DFT results

- Pt2ZnIn [I4/mmm]: r2SCAN+rVV10 E_f -0.55 eV per atom
- Cu4Ti3O8 [P2/c]: r²SCAN E_f -2.17 eV per atom
- BaHfWO6 [Pna21]: r²SCAN E_f -3.12 eV per atom
- MnFe2Ir [P4/mmm]: r²SCAN E_f -0.19 eV per atom
- Mn4Pd [I4/m]: r²SCAN E_f -0.21 eV per atom
- Cu3AgPO2 [P1]: r2SCAN+rVV10 E_f -0.79 eV per atom
- AuSe2 [Pa-3], no spin: optB86b-vdW E_f 0.06 eV per atom
- PtHfIrO6 [P42nm]: r²SCAN E_f -1.71 eV per atom